DFT results

When the reaction O-[C4H12NSi]* + HfI4 → O-HfI3* + [C4H12NSi]I at a full inhibitor layer of bis(dimethylamino)dimethylsilane (bound by SiMe2(NMe2)2 + H* → SiC4H12N* + C2H7N; 1.7 per nm²) on a-HfO2 with a surface OH coverage of 6.7 per nm² (cell footprint 1.19 nm²) is calculated with optB88-vdW//r2SCAN+rVV10 (remark: not checked against measurements; an unconfirmed saddle; one patch of a glass that a learned potential made), the transition-state energy (relative to the separated reactants) is 1.09 eV and the activation barrier (from the adsorbed state) is 1.87 eV.
We ran r2SCAN+rVV10 on the reaction Mo(CO)6 → Mo(CO)6* (between the inhibitors) at a full inhibitor layer of (dimethylamino)trimethylsilane (bound by SiMe3(NMe2) → SiC5H14N* + ½ H2; 2.0 per nm²) on bare molybdenum(110) (cell footprint 1.54 nm²) (remark: not checked against measurements; the inhibitors move aside, over an unknown barrier; the top may be a constrained point on the way into the layer) and found that its transition-state energy (relative to the separated reactants) is 0.28 eV.
We ran RPBE//r2SCAN+rVV10 on the reaction O-H* + Zr(NMe2)4 → O-Zr(NMe2)3* + HNMe2 (Zr(NMe2)4 = tetrakis(dimethylamido)zirconium) on H/O/TiN(111) with a full O layer on the next-layer N sites and an H:O ratio of 1:3, H sitting on O (cell footprint 0.93 nm²) (remark: r2SCAN+rVV10 missed its lab check on barriers; from a constrained structure, not a true saddle) and found that its transition-state energy (relative to the separated reactants) is 0.37 eV.
We ran optB88-vdW//r2SCAN+rVV10 on the reaction O-H* + Ru(chd)(CO)3 → O-Ru(CO)3(chd·H)* (Ru(chd)(CO)3 = tricarbonyl(1,3-cyclohexadiene)ruthenium) at a full inhibitor layer of bis(dimethylamino)dimethylsilane (bound by SiMe2(NMe2)2 + H* → SiC4H12N* + C2H7N; 2.1 per nm²), less one molecule per cell, on a-SiO2 with a surface OH coverage of 4.1 per nm² (cell footprint 1.45 nm²) (remark: not checked against measurements; an unconfirmed saddle; one patch of a glass that a learned potential made; the reference layer relaxed to a lower form; the slab has a lower form) and found that its transition-state energy (relative to the separated reactants) is 0.39 eV, its activation barrier (from the adsorbed state) is 1.32 eV and its shift of the transition-state energy by the inhibitor (inhibited less uninhibited surface, each at its best site) is 0.74 eV.
We ran rev-vdW-DF2//r2SCAN+rVV10 on the reaction Ru(EtCp)2 → Ru(EtCp)* + EtCp* (Ru(EtCp)2 = bis(ethylcyclopentadienyl)ruthenium) at a full inhibitor layer of methanesulfonic acid (bound by MeSO3H → CH3SO3* + ½ H2; 5.4 per nm²), less one molecule per cell, on bare copper(111) (cell footprint 1.48 nm²) (remark: not checked against measurements; a surface atom is drawn up, over an unknown barrier; from a constrained structure, not a true saddle; the inhibitors move aside, over an unknown barrier; the reference layer relaxed to a lower form) and found that its transition-state energy (relative to the separated reactants) is 2.13 eV, its activation barrier (from the adsorbed state) is 2.85 eV and its shift of the transition-state energy by the inhibitor (inhibited less uninhibited surface, each at its best site) is 2.03 eV.
When the reaction Sr-O + H2O → Sr-OH + H-O of one molecule with one Sr-O bond in amorphous phase of SrTiO3 (average of 3 typical bonds) is calculated with rev-vdW-DF2 on r2SCAN+rVV10 geometries (remark: barely checked against measurements; a learned potential made the glass; probably about 0.2 eV too low, to judge by coupled cluster on molecules; the search is unsure in glasses with a metal; at some sites the attacked bond doesn't fully break; at some sites a higher saddle may lie on the way), the transition-state energy (relative to the free gas and the empty glass) is 0.31 eV.
When the reaction [C2H3O2]* + Ru(cymene)(chd) → [C2H3O2]Ru(cymene)* + chd (Ru(cymene)(chd) = (1,3-cyclohexadiene)(p-cymene)ruthenium) at a full inhibitor layer of acetic acid (bound by AcOH + NH2* → C2H3O2* + NH3; 4.3 per nm²), less one molecule per cell, on a-Si3N4 with 4.3 NH2/nm² and 4.3 NH/nm² (cell footprint 1.16 nm²) is calculated with rev-vdW-DF2//r2SCAN+rVV10 (remark: not checked against measurements; from a constrained structure, not a true saddle; its edge-sharing tetrahedra may be unusually reactive; one patch of a glass that a learned potential made; the slab has a lower form; the true top may be higher), the transition-state energy (relative to the separated reactants) is 2.35 eV and the activation barrier (from the adsorbed state) is 3.23 eV.
When the reaction [C2H5O]* + Hf(NEtMe)4 → NEtMe* + [C2H5O]Hf(NEtMe)3 (Hf(NEtMe)4 = tetrakis(ethylmethylamido)hafnium) at a full inhibitor layer of ethanol (bound by EtOH → C2H5O* + ½ H2; 5.7 per nm²) on bare ruthenium(0001) (cell footprint 1.57 nm²) is calculated with r2SCAN+rVV10 (remark: not checked against measurements; an unconfirmed saddle), the transition-state energy (relative to the separated reactants) is 1.48 eV and the activation barrier (from the adsorbed state) is 2.19 eV.
When the reaction Ru(tmm)(CO)3 → Ru(tmm)(CO)2* + CO (Ru(tmm)(CO)3 = tricarbonyl(trimethylenemethane)ruthenium) at a full inhibitor layer of ethanol (bound by EtOH + OH* → C2H5O* + H2O; 5.6 per nm²), less one molecule per cell, on model native oxide of Cu: Cu2O(100), bridging OH coverage 5.6 per nm² (cell footprint 1.43 nm²) is calculated with HSE06-D3(BJ)//r2SCAN+rVV10 (remark: not checked against measurements), the transition-state energy (relative to the separated reactants) is 2.66 eV, the activation barrier (from the adsorbed state) is 3.34 eV, the shift of the transition-state energy by the inhibitor (inhibited less uninhibited surface, each at its best site) is 1.63 eV, the reaction energy (from the separated reactants to the adsorbed products) is 1.20 eV and the reaction energy (from the separated reactants to the separated products) is 2.25 eV.
When the reaction HfCl4 → HfCl3* + Cl* at a full inhibitor layer of methanesulfonic acid (bound by MeSO3H → CH3SO3* + ½ H2; 6.1 per nm²) on bare tungsten(110) (cell footprint 1.48 nm²) is calculated with rev-vdW-DF2//r2SCAN+rVV10 (remark: not checked against measurements; an inhibitor lifts off the surface, over an unknown barrier; from a constrained structure, not a true saddle; includes a rearrangement of the surface; the inhibitors move aside, over an unknown barrier), the transition-state energy (relative to the separated reactants) is -0.47 eV, the activation barrier (from the adsorbed state) is 0.45 eV and the shift of the transition-state energy by the inhibitor (inhibited less uninhibited surface, each at its best site) is 2.15 eV.
When the reaction O-H* + MoO2Cl2 → O-MoO2Cl* + HCl at a full inhibitor layer of 1,2-ethanedithiol (bound by ethanedithiol + OH* → C2H5S2* + H2O; 2.7 per nm²) on a-Al2O3 with a surface OH coverage of 7.2 per nm² (cell footprint 1.11 nm²) is calculated with rev-vdW-DF2//r2SCAN+rVV10 (remark: not checked against measurements; one patch of a glass that a learned potential made; the slab has a lower form), the transition-state energy (relative to the separated reactants) is 0.59 eV, the activation barrier (from the adsorbed state) is 1.49 eV, the reaction energy (from the separated reactants to the adsorbed products) is 0.33 eV and the reaction energy (from the separated reactants to the separated products) is 0.33 eV.
When the reaction Ru(cymene)(chd) → C16H21Ru* + H* (by C-H scission; Ru(cymene)(chd) = (1,3-cyclohexadiene)(p-cymene)ruthenium) on clean C54-TiSi2(001) (cell footprint 1.57 nm²) is calculated with rev-vdW-DF2//r2SCAN+rVV10 (remark: r2SCAN+rVV10 missed its lab check on barriers; a higher saddle may lie on the way; the slab has a lower form), the transition-state energy (relative to the separated reactants) is -2.50 eV.
We ran optB88-vdW//r2SCAN+rVV10 on the reaction O-H* + Ru(tmm)(CO)3 → O-Ru(CO)3(tmm·H)* (Ru(tmm)(CO)3 = tricarbonyl(trimethylenemethane)ruthenium) at a full inhibitor layer of butanethiol (bound by BuSH + OH* → C4H9S* + H2O; 5.2 per nm²), less one molecule per cell, on amorphous InGaZnO4 with 6.9 OH per nm² (1.16 nm² cell) (remark: not checked against measurements; a higher saddle may lie on the way; from a constrained structure, not a true saddle; one patch of a glass that a learned potential made; the slab has a lower form) and found that its transition-state energy (relative to the separated reactants) is 2.34 eV, its activation barrier (from the adsorbed state) is 2.99 eV and its shift of the transition-state energy by the inhibitor (inhibited less uninhibited surface, each at its best site) is 2.20 eV.
When the reaction Si-F + HF → Si-F + HF of one molecule with one Si-F bond in fluorosilicate glass (SiOF) with 7% F (modelled as Si36F8O68) (mean over 3 typical bonds) is calculated with r2SCAN on r2SCAN+rVV10 geometries (remark: barely checked against measurements; the glass is a bond-switching model; probably about 0.2 eV too low, to judge by coupled cluster on molecules), the transition-state energy (relative to the free gas and the empty glass) is 1.27 eV and the activation barrier (from the molecule's lowest state beside the bond) is 1.59 eV.
We ran HSE06-D3(BJ)//r2SCAN+rVV10 on the reaction [C4H9S]* + MoO2Cl2 → Cl* + [C4H9S]MoO2Cl at a full inhibitor layer of butanethiol (bound by BuSH + OH* → C4H9S* + H2O; 3.1 per nm²) on a-Ta2O5 with a surface OH coverage of 4.7 per nm² (cell footprint 1.27 nm²) (remark: not checked against measurements; an unconfirmed saddle; one patch of a glass that a learned potential made; the slab has a lower form) and found that its transition-state energy (relative to the separated reactants) is -0.64 eV and its activation barrier (from the adsorbed state) is 0.50 eV.
When the reaction [C2H3O2]* + Ru(tmm)(CO)3 → [C2H3O2]Ru(tmm)(CO)2* + CO (Ru(tmm)(CO)3 = tricarbonyl(trimethylenemethane)ruthenium) at a full inhibitor layer of acetic acid (bound by AcOH + OH* → C2H3O2* + H2O; 3.8 per nm²), less one molecule per cell, on native-oxide model for ruthenium consisting of a disordered RuO2 layer on Ru(0001) with 3.8 OH per square nanometre (cell footprint 1.57 nm²) is calculated with r2SCAN+rVV10 (remark: not checked against measurements; an unconfirmed saddle; one patch of a glass that a learned potential made; the reference layer relaxed to a lower form), the transition-state energy (relative to the separated reactants) is 1.41 eV and the activation barrier (from the adsorbed state) is 2.23 eV.
When the reaction Si-O + H2 → Si-H + H-O of one molecule with one Si-O bond in SiOCN glass (H atomic fraction 11%, model stoichiometry Si40O40N18C10H14) (at a typical Si–O–Si linkage of 160°, breaking bond 1.63 Å, target Si bonded to 3 O and 1 C, leaving O to 2 Si) is calculated with r2SCAN+rVV10 (remark: barely checked against measurements; the glass is a bond-switching model; probably about 0.2 eV too low, to judge by coupled cluster on molecules), the transition-state energy (relative to the free gas and the empty glass) is 2.86 eV and the activation barrier (from the molecule's lowest state beside the bond) is 2.65 eV.
We ran optB88-vdW//r2SCAN+rVV10 on the reaction Hf(NMe2)4 → Hf(NMe2)3* + NMe2* (Hf(NMe2)4 = tetrakis(dimethylamido)hafnium) at a full inhibitor layer of (dimethylamino)trimethylsilane (bound by SiMe3(NMe2) → SiC5H14N* + ½ H2; 2.0 per nm²), less one molecule per cell, on bare cobalt(0001) (cell footprint 1.47 nm²) (remark: not checked against measurements; an unconfirmed saddle; the inhibitors move aside, over an unknown barrier) and found that its transition-state energy (relative to the separated reactants) is -1.53 eV.
We ran ωB97M-V//r2SCAN+rVV10 on the reaction Cl* + Ge2H6 → H* + GeH2(GeH3)Cl on Si0.5Ge0.5(100)-(2×1), with one Cl on each dimer atom (1.22 nm² cell) (remark: r2SCAN+rVV10 missed its lab check on barriers; a lower path may exist; one random arrangement of the alloy) and found that its transition-state energy (relative to the separated reactants) is 1.19 eV.
When the reaction Si-H + H2O → Si-OH + H2 of one molecule with one Si-H bond in hydrogenated amorphous silicon carbonitride (SiCN:H) with 21% H (modelled as Si46N32C26H28) (at one 1.49 Å bond picked for a low transition state and for a low product, with the attacked Si bonded to 1 H and 3 N, and the leaving H to 1 Si) is calculated with rev-vdW-DF2 on r2SCAN+rVV10 geometries (remark: barely checked against measurements; the glass is a bond-switching model; this glass's gap and easiest reactions may be those of defects; probably about 0.2 eV too low, to judge by coupled cluster on molecules), the transition-state energy (relative to the free gas and the empty glass) is 0.80 eV and the activation barrier (from the molecule's lowest state beside the bond) is 1.45 eV.
When the reaction P-O + H2 → P-H + H-O of one molecule with one P-O bond in BPSG with an atomic ratio B:P:Si = 3:2:14 (modeled as Si28B6P4O75) (for cleavage of one typical 1.56 Å bond between the P under attack (bound to 4 O) and the departing O (bound to 1 P and 1 Si, bond angle 147°)) is calculated with rev-vdW-DF2 on r2SCAN+rVV10 geometries (remark: barely checked against measurements; the glass is a bond-switching model; probably about 0.2 eV too low, to judge by coupled cluster on molecules; the highest of 2 saddles; the H passes by way of another atom; a higher saddle may lie on the way), the transition-state energy (relative to the free gas and the empty glass) is 2.19 eV and the activation barrier (from the molecule's lowest state beside the bond) is 2.32 eV.